{"compound": "amorphous form of InGaZnO4", "system": "O atom (bonded to 2 In, 1 Ga and 1 Zn; 3.78 Å from the defect) at interstitial H (charge +1; as a hydroxyl; nearest metals Zn at 2.2 Å, Ga at 2.4 Å, In at 2.7 Å, Ga at 2.8 Å and In at 2.9 Å)", "method": "r2SCAN", "remark": "not checked against measurements; a learned potential made the glass; without the cell's charged background, about 0.2 eV higher per unit of positive charge; with the core hole its sign may differ", "ΔE_B(O 1s, initial state) with respect to the pristine-film O average [eV]": 0.15, "defect-induced initial-state shift in the O 1s binding energy of the same atom [eV]": 0.08}
{"compound": "amorphous SiO2 with 4.1 OH per nm²", "system": "reaction OH* + iPrOH → OiPr* + H2O (iPrOH = isopropanol), 1.45 nm² cell", "method": "r2SCAN+rVV10", "remark": "one patch of a glass that a learned potential made; the slab has a lower form", "Si–O bond length of the newly formed bond in the product [Å]": 1.62, "H–O bond length of the newly formed bond in the product [Å]": 0.98}